Calculated properties

When Au₂SnF₈ in P-1, No. 2 (at 300 K) is calculated with r²SCAN+rVV10, the κL along a is 2.0 W/(m·K), the phonon thermal conductivity along b is 1.3 W/(m·K) and the κ_lat (c axis) is 1.7 W/(m·K).

We ran r²SCAN on AgCuAl₂O₄ in P-6m2, No. 187 (at 600 K) and found that its κL along a is 20 W/(m·K), its phonon thermal conductivity along b is 20 W/(m·K) and its κ_lat (c axis) is 13 W/(m·K).

We ran r²SCAN on Cr₂VS₄ in C2/m, No. 12 (at 600 K) and found that its κ_lat is 6.6 W/(m·K), its κL (isotopically pure) is 6.6 W/(m·K), its lattice thermal conductivity at a grain size of 100 nm is 4.7 W/(m·K), its thermal diffusivity due to phonons is 2.8 mm²/s, its ρc_v is 2.39 MJ/(m³ K) and its heat-capacity-weighted anharmonic linewidth-to-frequency ratio in percent is 1.5.

When α-AgF2 in Pbca (at 300 K) is calculated with r²SCAN, the κ_lat is 3.2 W/(m·K), the κL (isotopically pure) is 3.2 W/(m·K), the lattice thermal conductivity at a grain size of 100 nm is 2.8 W/(m·K), the thermal diffusivity due to phonons is 1.2 mm²/s, the ρc_v is 2.66 MJ/(m³ K) and the heat-capacity-weighted anharmonic linewidth-to-frequency ratio in percent is 4.2.

When MgB₂C₂ in Cmce, No. 64 (at 600 K) is calculated with r²SCAN, the κL along a is 24 W/(m·K), the phonon thermal conductivity along b is 26 W/(m·K) and the κ_lat (c axis) is 5.2 W/(m·K).

When barium bromide iodide (BaIBr) in Pnma, No. 62 (at 300 K) is calculated with r²SCAN+rVV10, the κ_lat is 1.1 W/(m·K), the κL (isotopically pure) is 1.1 W/(m·K), the lattice thermal conductivity at a grain size of 100 nm is 0.98 W/(m·K), the thermal diffusivity due to phonons is 1.0 mm²/s, the ρc_v is 1.11 MJ/(m³ K) and the heat-capacity-weighted anharmonic linewidth-to-frequency ratio in percent is 2.4.

We ran r²SCAN on ZnInON in Pmc2₁, No. 26 (at 600 K) and found that its κ_lat is 12 W/(m·K), its κL (isotopically pure) is 12 W/(m·K), its lattice thermal conductivity at a grain size of 100 nm is 7.2 W/(m·K), its thermal diffusivity due to phonons is 4.2 mm²/s, its ρc_v is 2.85 MJ/(m³ K) and its heat-capacity-weighted anharmonic linewidth-to-frequency ratio in percent is 2.4.

When Ba₃CoRu₂O₉ in P-3m1, No. 164 (at 600 K) is calculated with r²SCAN+U, the κL along a is 3.4 W/(m·K), the phonon thermal conductivity along b is 3.4 W/(m·K) and the κ_lat (c axis) is 3.0 W/(m·K).

We ran r²SCAN on Sr2AgPtO6 in P21/c (at 300 K) and found that its κ_lat is 2.5 W/(m·K), its κL (isotopically pure) is 2.5 W/(m·K), its lattice thermal conductivity at a grain size of 100 nm is 2.1 W/(m·K), its thermal diffusivity due to phonons is 0.96 mm²/s, its ρc_v is 2.61 MJ/(m³ K) and its heat-capacity-weighted anharmonic linewidth-to-frequency ratio in percent is 4.3.

When Ba7Fe(BO3)6 in R-3 (at 300 K) is calculated with r²SCAN+U (remark: metallic, and in good metals electrons carry most of the heat; the lattice part leaves out scattering by electrons, so may be too high), the κL along a is 1.0 W/(m·K), the phonon thermal conductivity along b is 1.0 W/(m·K) and the κ_lat (c axis) is 1.1 W/(m·K).

We ran r²SCAN+U on K₃Ca₂UO₆ in C2/m, No. 12 (at 300 K) and found that its κL along a is 4.9 W/(m·K), its phonon thermal conductivity along b is 4.4 W/(m·K) and its κ_lat (c axis) is 3.9 W/(m·K).

We ran r²SCAN+rVV10 on La₃AlS₆ in Cmc2₁, No. 36 (at 300 K) and found that its κ_lat is 3.4 W/(m·K), its κL (isotopically pure) is 3.4 W/(m·K), its lattice thermal conductivity at a grain size of 100 nm is 1.8 W/(m·K), its thermal diffusivity due to phonons is 2.3 mm²/s, its ρc_v is 1.46 MJ/(m³ K) and its heat-capacity-weighted anharmonic linewidth-to-frequency ratio in percent is 1.5.